Task: estimate the r²SCAN+SOC result for Sm₄N₂S₃ in C2/m.
Answer: intrinsic thermopower at 900 K -9 μV K⁻¹